third intermediate in the aqueous cleavage of the Ti-N bond of TiF3-NHTi(OH)3 (a cluster model of the oxidised surface of a nitride of Ti) by HO2⁻ (keeping its O-O bond), 3 further explicit waters, etchant at 1 mol/L, a path on which the metal first binds the new group; at this point: with the bond whole and a new group other than water on the metal | ωB97M-V/SMD//B3LYP-D4 | Ti-N Wiberg bond order (bond to the leaving group) 0.43 | IAO charge on the central Ti atom 1.52 e | IAO charge on the leaving N -0.94 e